Simulation summary

HSE06 (VASP, on relaxed structures) run on Si⁰–Si²⁺–O pathway for silicon migration in model D of the Si(110)–SiO2 interface (case 25: r_Si–Si = 2.35 Å, θ_Si–O–Si = 134°) finished: formation energy with respect to the atom in crystalline silicon = 2.60 eV, migration barrier = 1.23 eV